First-principles data

[DFT-r2SCAN] Ti2VCN2 [R3m]: net magnetic moment μ = 0.00 μ_B/atom
[DFT-r2SCAN] tetragonal CaRuInGe₂ [No. 139]: net magnetic moment μ = 0.00 μ_B/atom
[r2SCAN+rVV10] CuAuTa2Se5 [Pm]: net magnetic moment μ = 0.00 μ_B/atom
[r2SCAN+rVV10] monoclinic Si₂Bi₂Se [No. 8]: net magnetic moment μ = 0.00 μ_B/atom
[DFT-r2SCAN] monoclinic Y₂RuO₅ [No. 12] (remark: the magnetic order is undecided): net magnetic moment μ = 0.00 μ_B/atom
[r2SCAN+rVV10] Sc2GeS5 [C2/m]: net magnetic moment μ = 0.00 μ_B/atom
[DFT-r2SCAN] monoclinic SrRu₂O₄ [No. 11]: net magnetic moment μ = 0.00 μ_B/atom
[DFT-r2SCAN] monoclinic CuV₈O₂₀ [No. 5] (remark: the magnetic order is undecided): net magnetic moment μ = 0.03 μ_B/atom
[DFT-r2SCAN] Mg3SeS2 [Cc]: net magnetic moment μ = 0.00 μ_B/atom
[DFT-r2SCAN] PrGaAl [P-6m2] (remark: 4f moments left out): net magnetic moment μ = 0.00 μ_B/atom
[r2SCAN+U] rhombohedral LiCrTc₂O₆ [No. 146]: net magnetic moment μ = 0.30 μ_B/atom
[DFT-r2SCAN] tetragonal Ba₂HfO₄ [No. 139]: net magnetic moment μ = 0.00 μ_B/atom
[DFT-r2SCAN] orthorhombic Sc₃VC₄ [No. 71]: net magnetic moment μ = 0.00 μ_B/atom
[DFT-r2SCAN] CaVC [C2/m]: net magnetic moment μ = 0.00 μ_B/atom
[DFT-r2SCAN] Hf4Nb2Fe7 [R-3m]: net magnetic moment μ = 0.94 μ_B/atom
[r2SCAN+rVV10] Hf2SnO6 [P21/c]: net magnetic moment μ = 0.00 μ_B/atom
[DFT-r2SCAN] orthorhombic FeInO₃ [No. 33]: net magnetic moment μ = 0.00 μ_B/atom
[DFT-r2SCAN] ScMgNi5 [P-3m1] (remark: the magnetic order is undecided): net magnetic moment μ = 0.18 μ_B/atom
[DFT-HSE06] rhombohedral Li₂MnNb₂O₅ [No. 160]: net magnetic moment μ = 0.00 μ_B/atom
[r2SCAN+rVV10] triclinic HfZrSnO₆ [No. 2]: net magnetic moment μ = 0.00 μ_B/atom
[r2SCAN+U] CuCl2 [P21/c]: net magnetic moment μ = 0.00 μ_B/atom
[DFT-r2SCAN] trigonal ordered Ga₀.₅Al₀.₅N [No. 156]: net magnetic moment μ = 0.00 μ_B/atom
[DFT-r2SCAN] orthorhombic Ba₂WO₃N [No. 71]: net magnetic moment μ = 0.00 μ_B/atom
[DFT-r2SCAN] SrCoSb2S5 [P21/m]: net magnetic moment μ = 0.00 μ_B/atom